Simulation summary

Within LDA, P on the O site (PO) (site 2 of 4) in BiIO₄ in Pca2₁ (sublattice concentration 1/16) (remark: doubtful: it includes the strain energy of another functional's geometry) is found to have a substitutional energy of 5.0 eV.